First-principles data

tetragonal Ca$_2$Ru$_2$Al$_2$B [P4/mmm, no. 123] was studied in DFT-r2SCAN, where its bulk modulus B$_0$ equals 70 GPa.

Within DFT-r2SCAN, monoclinic Rb$_2$K$_5$Li$_5$Ba$_5$Zn$_6$GeF$_{36}$ [Cm, no. 8] is found to have a bulk modulus B$_0$ of 63 GPa.